DFT results

Within r2SCAN+rVV10, the etch step (*O)3SiF + MeOH(g) → (*O)2SiF(OCH3) + *OH (MeOH breaking the Si-O back bond) on amorphous SiO2 with 4.1 OH per nm² (at the Si that starts bonded to F at 1.58, O at 1.60, O at 1.61 and O at 1.63 Å, whose 1.63 Å bond breaks, 1.45 nm² cell) (remark: one patch of a glass that a learned potential made; one site of one small amorphous model; the reference surface relaxed to a lower form; the surface is metastable, as it has a lower form; charges from the smooth valence density) is found to have a Bader charge of the reacting Si atom at the transition state of 3.25 e and a Bader charge of the reacting H atom at the transition state of 0.67 e.